Simulation summary

LAK ΔSCF on r2SCAN geometries gives the metal atom (of those within 4 Å) whose 1s level changes most at an O vacancy (charge +2) in amorphous InGaZnO4 of low density (5.24 g/cm³) (remark: not checked against measurements; a learned potential made the glass; without the cell's charged background, about 0.2 eV higher per unit of positive charge; some sites aren't minima in HSE06; most sites include a lasting rearrangement of the glass) an average Zn 2p binding energy shift for 20 sites occupied by Zn, with respect to the Zn average in the defect-free film of 0.57 eV, a Zn 2p XPS binding-energy shift from the element's average in the defect-free film (lowest of 20 sites occupied by Zn) of -0.75 eV, a highest Zn 2p core-level shift among 20 Zn sites, relative to the mean Zn 2p binding energy of the defect-free film of 1.29 eV, a ΔEB(Zn 2p) relative to the Zn average in the defect-free film (mean of the 11 sites coordinated to 3 O) of 0.76 eV and a ΔEB(Zn 2p) relative to the Zn average in the defect-free film (mean of the 9 sites coordinated to 4 O) of 0.34 eV.